First-principles data

N6 Sc1 Y2 Zr3 (C2/m) by r2SCAN -> imaginary dielectric function ε2 (interband only) at 3 eV 2.1, imaginary dielectric function ε2 (interband only) at 5 eV 4.3
Na2 Pb2 Se6 U1 (C2/m) by r²SCAN+rVV10 -> E_f -1.03 eV per atom
Cu1 Ga5 Y1 (P4/mmm) by r2SCAN -> imaginary dielectric function ε2 (interband only) at 3 eV 14, imaginary dielectric function ε2 (interband only) at 5 eV 6.4
Ca1 Ni4 Zn1 (P-6m2) by r2SCAN -> elastic stiffness constant C11 188 GPa, elastic stiffness constant C12 74.3 GPa, elastic stiffness constant C13 90.8 GPa, elastic stiffness constant C33 260 GPa, elastic stiffness constant C44 65.7 GPa
ordered Cd0.25Zn0.75O (P3m1) by r²SCAN shifted to the HSE06 gap -> n(0) 2.08, optical permittivity ε_opt 4.33, real part of the complex refractive index at 589 nm 2.28, long-wavelength Δn 0.066, optical birefringence at 589 nm 0.276, absorption threshold for vertical transitions at α = 1 μm⁻¹ 1.71 eV
Ag4Au5In (P4/mmm) by r2SCAN -> DOS at the Fermi level (SOC included) 0.33 per eV per atom
Mg1 Mn1 P1 (Pnma) by r2SCAN -> E_f -0.58 eV per atom
Br2 I4 Pa1 Rb2 (C2/m) by r²SCAN+rVV10 -> atomic volume 41.8 Å3/atom